Calculated properties

PET-MAD-S 1.6 (machine-learned potential) predicts that S substituting for P (site 2 of 2) in B5P3As2 (Imm2) (1 in 9) has a substitutional energy of 0.64 eV. PBEsol+D3(BJ) gives Sb substituting for Si in Sn7Si (P-43m) (1 in 4) (remark: doubtful: it includes the strain energy of another functional's geometry) a substitutional energy of -0.01 eV. PBEsol gives lead replacing bismuth in LuNiBi (I-4m2) (doped at 1 in 8, biaxially strained by -1% in the (001) plane) a substitutional energy of 0.59 eV. MACE-MPA-0 (machine-learned potential) predicts that hydrogen replacing nitrogen in Hf4CN3 (Pm-3m) (1-in-12 replacement) has a substitutional energy of 3.50 eV. LDA predicts that Ga substituting for Sb in Hf3Sb (P63/mmc) (1 in 6) (remark: doubtful: it includes the strain energy of another functional's geometry) has a substitutional energy of 0.06 eV. PET-OMAD-S (machine-learned potential) predicts that bromine replacing sulfur (4-fold site) in Chevrel-phase lanthanum molybdenum sulfide (1-in-16 replacement) has a substitutional energy of 0.93 eV. PBEsol predicts that phosphorus replacing carbon in CSi7 (P-4m2) (1-in-4 replacement) (remark: doubtful) has a substitutional energy of -2.13 eV. SevenNet-0 (machine-learned potential) predicts that indium replacing tin in SnSi3 (P-4m2) (1-in-8 replacement) has a substitutional energy of 0.38 eV. PBE gives Zn substituting for Ge in WGeSi (I4mm) (1 in 9) a substitutional energy of 0.20 eV. PET-OMat-S (machine-learned potential) predicts that antimony replacing indium in fluorite-type PtIn2 (1-in-16 replacement) has a substitutional energy of 0.19 eV. MACE-MPA-0 (machine-learned potential) gives Pd substituting for Ni in C15 HfNi2 (Fd-3m) (1 in 16) a substitutional energy of 0.03 eV. WC gives gallium replacing tin (site 2 of 4) in Sn5GeSi10 (P2) (1-in-10 replacement) (remark: doubtful: it includes the strain energy of another functional's geometry) a substitutional energy of -0.04 eV. PBE predicts that Te substituting for P in Sn4As3P (Pm-3m) (1 in 4) (remark: doubtful) has a substitutional energy of -0.54 eV. LDA gives aluminum replacing silicon (next to 3 C) in GeSi3C3Sn (P3m1) (1-in-12 replacement) (remark: doubtful: it includes the strain energy of another functional's geometry) a substitutional energy of -1.28 eV. PBEsol predicts that niobium replacing zirconium in ZrTiSi4 (F222) (1-in-6 replacement) has a substitutional energy of -0.21 eV. MACE-MPA-0 (machine-learned potential) predicts that iron replacing cobalt (12-fold site) in Mn2Co21B6 (Fm-3m) (1-in-21 replacement) has a substitutional energy of -0.04 eV. PBE predicts that gallium replacing silicon (site 2 of 3) in Ge3Si3N8 (Pm) (1-in-6 replacement) (remark: doubtful: it includes the strain energy of another functional's geometry) has a substitutional energy of 3.10 eV. MACE-MPA-0 (machine-learned potential) predicts that Li substituting for Mg (site 1 of 3) in Mg7Ti (P-6m2) (1 in 21) has a substitutional energy of 0.10 eV. PBEsol predicts that iodine replacing sulfur in Cd2SSe (P-4m2) (doped at 1 in 8, biaxially strained by +3% in the (001) plane) (remark: doubtful) has a substitutional energy of 0.63 eV. WC gives tellurium replacing selenium (site 3 of 5) in Cd6SSe5 (P3m1) (1-in-15 replacement) (remark: doubtful: it includes the strain energy of another functional's geometry) a substitutional energy of 0.49 eV. PBEsol gives Li substituting for Au (6-fold site) in Cs4Au7Sn2 (R-3m) (1 in 14) a substitutional energy of -0.04 eV. r2SCAN gives tin replacing phosphorus in β-lithium phosphate (Pmn2_1) (1-in-4 replacement) (remark: doubtful: it includes the strain energy of another functional's geometry) a substitutional energy of 7.82 eV. SevenNet-0 (machine-learned potential) predicts that Cl substituting for S (4-fold site) in KFe2S3 (Cmcm) (1 in 12) has a substitutional energy of 0.21 eV. optB86b-vdW gives Sn substituting for Ge in Ge (P-3m1) (1 in 36) (remark: doubtful: it includes the strain energy of another functional's geometry) a substitutional energy of 0.24 eV. PET-OMAD-S (machine-learned potential) predicts that indium replacing tin in Cu3Sn (P6_3/mmc) (1-in-6 replacement) has a substitutional energy of -0.01 eV. PET-OMAD-S (machine-learned potential) predicts that gallium replacing aluminum in CsCl-type nickel monoaluminide (1-in-16 replacement) has a substitutional energy of 0.50 eV. PBE gives carbon replacing germanium in Si2GeSn (R3m) (1-in-7 replacement) a substitutional energy of 0.99 eV. PBEsol predicts that thallium replacing cesium in CLYC (CLYC) (1-in-8 replacement) has a substitutional energy of 2.50 eV. r2SCAN gives As substituting for Ge (site 1 of 4) in SnGe4Si7 (P1) (1 in 8) (remark: doubtful) a substitutional energy of 0.18 eV. LDA gives gallium replacing germanium in GeSb2Se4 (R3m) (1-in-4 replacement) (remark: doubtful) a substitutional energy of -0.26 eV. PBE predicts that lead replacing gallium (site 3 of 3) in Ga3Al4P7 (R3m) (1-in-9 replacement) (remark: doubtful: it includes the strain energy of another functional's geometry) has a substitutional energy of 2.23 eV. PBE+D3(BJ) predicts that niobium replacing tantalum in TaWSe4 (P-6m2) (1-in-4 replacement) has a substitutional energy of -0.17 eV.